First-principles data

Mg substituting for Al at the Σ3 (111)[11̄0] symmetric tilt grain boundary in IrAl with the CsCl structure, one segregated atom for every 0.62 nm² of boundary
functional: DFT (PBEsol)
remark: not checked against measurements
segregation energy from a substitutional site in bulk IrAl (negative if bound) (most stable site): -0.11 eV